First-principles data

α-cristobalite SiO2(101) surface with 4.9 single silanol groups per nm², band of the O-H stretch of OH bonded to Hf and Si (one mode per cell) at the reacting site before the step Hf-O-H* + SiH(NMe2)3 → Hf-O-SiH(NMe2)2* + HNMe2 (earlier: HfCl4 binds at O-H and loses Cl as HCl, then H2O replaces the grafted group's Cl with OH, releasing HCl (three times)), 1.6 nm² per periodic cell
functional: rev-vdW-DF2
remark: not checked against measurements
infrared intensity (per cell, field normal to the surface): 14 km/mol